{"formula": "CaO:Sr (rock salt, 4 Sr_Ca in 16 f.u.)", "case": "single quasi-random supercell, zero stress", "xc": "r²SCAN+rVV10", "remark": "not checked against measurements", "energy relative to 0.75 rock-salt CaO + 0.25 rock-salt SrO [meV per formula unit]": 53.6}